Computed values

Within LDA, IrSbS (Pmn2₁) is found to have a formation energy of -0.58 eV/atom.
ZnBi₂GeO₆ (R3) was studied in PBEsol, where its formation energy equals -1.47 eV/atom.
Within PBEsol, ordered Zn₀.₇₅Hg₀.₂₅Te (R3m) is found to have a formation energy of -0.30 eV/atom.
Within PBE, TiAl2 (I4/mmm) is found to have a formation energy of -0.25 eV/atom.
Ba2Ag2PBi (P-6m2) was studied in PBE+D3, where its formation energy equals -0.66 eV/atom.
SnSi₃CGe₃ (Cm) was studied in SevenNet-0 (machine-learned potential), where its formation energy equals 0.18 eV/atom.
Within PBE, ordered MoSe₁.₂Te₀.₈ (P3m1) (remark: doubtful: it includes the strain energy of another functional's geometry) is found to have a formation energy of -0.24 eV/atom.
Within SevenNet-0 (machine-learned potential), BAlN₂ (Cm) is found to have a formation energy of -1.03 eV/atom.